Simulation summary

r2SCAN+rVV10 predicts that the reaction Si-F + H2 → Si-H + HF of one molecule with one Si-F bond in fluorosilicate glass (SiOF) with 7% F (modelled as Si36F8O68) (at one 1.58 Å bond picked for a low product, with the attacked Si bonded to 1 F and 3 O, and the leaving F to 1 Si) (remark: the glass is a bond-switching model) has a ZPE(pre-reaction complex) − ZPE(free molecule) − ZPE(empty glass) of 0.10 eV, a ZPE of the transition state minus that of the free gas and the empty glass of 0.14 eV and a ΔZPE of reaction (free gas + empty glass → reacted glass + gas-phase by-product) of 0.15 eV.
r2SCAN+rVV10 gives the reaction Si-N + H2O → Si-OH + H-N of one molecule with one Si-N bond in amorphous SiCN:H dielectric whose H atomic fraction is 39% (represented by Si₃₆N₂₂C₂₈H₅₄) (at one representative 1.72 Å Si–N bond, attacked Si coordinated by 3 N and 1 C, leaving N by 1 H and 2 Si at 118° and 128° to that bond) (remark: the glass is a bond-switching model) a ZPE(pre-reaction complex) − ZPE(free molecule) − ZPE(empty glass) of 0.07 eV and a change in zero-point energy on reaction (from the free molecule and the empty glass) of 0.11 eV.
r2SCAN+rVV10 predicts that the reaction Si-Si + HF → Si-F + H-Si of one molecule with one Si-Si bond in hydrogenated amorphous silicon, with 10% H (modelled as H12Si108) (at one 2.43 Å bond picked for a low product, with the attacked Si bonded to 4 Si, and the leaving Si to 4 Si at angles of 62°, 91° and 119° to the bond) (remark: a learned potential made the glass; some cells of the glass have a lower form) has a ZPE(pre-reaction complex) − ZPE(free molecule) − ZPE(empty glass) of 0.01 eV and a change in zero-point energy on reaction (from the free molecule and the empty glass) of 0.02 eV.
r2SCAN+rVV10 predicts that the reaction Si-O + HCl → Si-Cl + H-O of one molecule with one Si-O bond in organosilicate glass (SiCOH) with two methyl groups to three Si (modelled as Si27C18O45H54) (at one 1.64 Å bond picked for a low product, with the attacked Si bonded to 3 O and 1 C, and the leaving O to 2 Si at an angle of 140° to the bond) (remark: the glass is a bond-switching model) has a ZPE(pre-reaction complex) − ZPE(free molecule) − ZPE(empty glass) of 0.05 eV and a change in zero-point energy on reaction (from the free molecule and the empty glass) of 0.13 eV.
r2SCAN+rVV10 predicts that the reaction P-O + H2O → P-OH + H-O of one molecule with one P-O bond in BPSG oxide with atomic ratios B/Si = 3/14 and P/Si = 2/14 (simulation cell Si₂₈B₆P₄O₇₅) (one typical site, d(P–O) = 1.56 Å, ∠P–O–Si = 151°, attacked P coordination 4 O, leaving O coordination 1 P + 1 Si) (remark: the glass is a bond-switching model; other bonds change too) has a ZPE(pre-reaction complex) − ZPE(free molecule) − ZPE(empty glass) of 0.14 eV.
r2SCAN+rVV10 predicts that the reaction Si-O + H2O → Si-OH + H-O of one molecule with one Si-O bond in hydrogen-free silicon oxycarbide glass with 9 atomic percent carbon (simulated as Si₄₂C₁₀O₆₄) (representative scissile bond of 1.61 Å, attacked Si center 4-fold coordinated by O, departing O 2-fold by Si with a bond angle of 129°) (remark: the glass is a bond-switching model) has a ZPE(pre-reaction complex) − ZPE(free molecule) − ZPE(empty glass) of 0.06 eV.
r2SCAN+rVV10 gives the reaction Si-C + NH3 → Si-NH2 + H-C of one molecule with one Si-C bond in hydrogenated amorphous silicon carbide (SiC:H) with 42% H (modelled as Si40C44H60) (at one 1.91 Å bond picked as typical, with the attacked Si bonded to 4 C, and the leaving C to 1 H and 3 Si at angles of 107°, 111° and 115° to the bond) (remark: the glass is a bond-switching model) a ZPE(pre-reaction complex) − ZPE(free molecule) − ZPE(empty glass) of 0.16 eV and a ZPE of the transition state minus that of the free gas and the empty glass of 0.00 eV.
r2SCAN+rVV10 predicts that the reaction Si-O + H2O → Si-OH + H-O of one molecule with one Si-O bond in low-density amorphous SiO₂ network (representative scissile bond of 1.63 Å, attacked Si center 4-fold coordinated by O, departing O 2-fold by Si with a bond angle of 127°) (remark: the glass is a bond-switching model) has a ZPE(pre-reaction complex) − ZPE(free molecule) − ZPE(empty glass) of 0.05 eV and a ZPE of the transition state minus that of the free gas and the empty glass of 0.03 eV.
r2SCAN+rVV10 gives the reaction Si-N + H2 → Si-H + H-N of one molecule with one Si-N bond in amorphous SiN:H network in which H makes up 20% of the atoms (Si₄₄N₆₂H₂₆ cell) (for one representative 1.8 Å Si–N bond, attacked Si coordinated by 4 N, leaving N by 3 Si, at 113° and 140° to the breaking bond) (remark: the glass is a bond-switching model) a ZPE(pre-reaction complex) − ZPE(free molecule) − ZPE(empty glass) of 0.11 eV, a ZPE of the transition state minus that of the free gas and the empty glass of 0.14 eV and a change in zero-point energy on reaction (from the free molecule and the empty glass) of 0.29 eV.
r2SCAN+rVV10 predicts that the reaction Si-N + HCl → Si-Cl + H-N of one molecule with one Si-N bond in SiOCN glass (H atomic fraction 11%, model stoichiometry Si₄₀O₄₀N₁₈C₁₀H₁₄) (reaction at one 1.75 Å bond selected for a low product state, where the attacked Si has 2 O and 2 N ligands and the departing N binds 3 Si at 125° and 126° to that bond) (remark: the glass is a bond-switching model) has a ZPE(pre-reaction complex) − ZPE(free molecule) − ZPE(empty glass) of 0.04 eV and a change in zero-point energy on reaction (from the free molecule and the empty glass) of 0.16 eV.
r2SCAN+rVV10 predicts that the reaction Si-OH + H2 → Si-H + H2O of one molecule with one Si-OH bond in amorphous SiO₂ containing one OH for every six silicon atoms (simulated as Si₃₆O₇₅H₆) (attack at Si in 4-fold O coordination, leaving O attached to 1 H and 1 Si with a bond angle of 118°, at one 1.62 Å bond selected for a low-energy TS) (remark: the glass is a bond-switching model) has a ZPE(pre-reaction complex) − ZPE(free molecule) − ZPE(empty glass) of 0.10 eV, a ZPE of the transition state minus that of the free gas and the empty glass of 0.12 eV and a ΔZPE of reaction (free gas + empty glass → reacted glass + gas-phase by-product) of 0.16 eV.
r2SCAN+rVV10 gives the reaction Si-O + HF → Si-F + H-O of one molecule with one Si-O bond in glassy Si₂N₂O (for one 1.63 Å Si–O bond selected for low transition-state energy, attacked Si coordinated by 3 O and 1 N, leaving O by 2 Si, Si–O–Si angle 120°) (remark: a learned potential made the glass) a ZPE(pre-reaction complex) − ZPE(free molecule) − ZPE(empty glass) of 0.07 eV.